First-principles data

the reaction CN* → C* + N* on Al/Rh-terminated RhAl(110) by optB88-vdW//rev-vdW-DF2 (remark: not checked against measurements) => surface reaction energy ΔE, each adsorbate in its own cell 1.41 eV
otherwise adsorbate-free Si0.75Ge0.25(001) 2×1 surface, epitaxially strained to Si (−1.0%), reaction Cl* + H* → HCl(g) (recombinative desorption) at the two atoms of one dimer (Ge-Cl and Ge-H), 2.36 nm² simulation cell by HSE06-D3(BJ)//r2SCAN+rVV10 (remark: not checked against measurements; one random arrangement of the alloy) => reaction energy to the separated products 1.89 eV, reaction energy to the adsorbed products, before desorption 1.55 eV, desorption energy E_des (gaseous product) 0.34 eV
the reaction Mo(PhEt)2* + O* → Mo(cyclo[C(CHCH3)CHCHCHCHCH])(PhEt)* + OH* on Mo(110), PhEt: ethylbenzene by optB88-vdW//rev-vdW-DF2 (remark: this method puts whole depositions too far uphill) => surface reaction energy ΔE, each adsorbate in its own cell -2.09 eV
amorphous HfO2, reaction Hf-O + H2O → Hf-OH + H-O of one molecule with one Hf-O bond, at one 2.48 Å bond picked as typical, with the attacked Hf bonded to 7 O, and the leaving O to 3 Hf at angles of 96° and 138° to the bond by r2SCAN+rVV10 (remark: this method missed its lab check on reaction energies; a learned potential made the glass; other bonds change too; the search is unsure in glasses with a metal; includes a lasting rearrangement of the glass; the search may have missed a lower form) => reaction energy ΔE referenced to the isolated molecule and the bare glass, negative if favorable -0.34 eV
elementary step RhO(CHD)* → RhO* + CHD* over Rh(211), chd: 1,3-cyclohexadiene by RPBE//rev-vdW-DF2 (remark: this method puts whole depositions too far uphill) => surface reaction energy ΔE, each adsorbate in its own cell -0.69 eV
a-SiCN:H with 39 at.% H (modeled as Si36N22C28H54), reaction Si-CH3 + H2O → Si-OH + CH4 of one molecule with one Si-CH3 bond, one typical bond, r = 1.86 Å, θ(Si–C–X) = 110°/110°/113°, nearest neighbors of attacked Si: 2 N and 2 C, of leaving C: 3 H and 1 Si by r2SCAN+rVV10 (remark: this method missed its lab check on reaction energies; the glass is a bond-switching model) => ΔE_rxn (vs. free molecule + empty glass, by-product removed to the gas phase, negative = favourable) -1.20 eV
CH3CH2C_ads → CH3CHC_ads + H_ads on silicon-terminated Mo3Si(110) by optB88-vdW//rev-vdW-DF2 (remark: not checked against measurements) => surface reaction energy ΔE, each adsorbate in its own cell 0.24 eV
bare ruthenium(0001), reaction Al(iBu)3 → C12H26Al* + H* (by C-H scission; Al(iBu)3 = triisobutylaluminium), 1.57 nm² periodic slab model by RPBE//r2SCAN+rVV10 (remark: not checked against measurements) => reaction energy to the adsorbed products relative to the separated reactants (annealed surface) 0.32 eV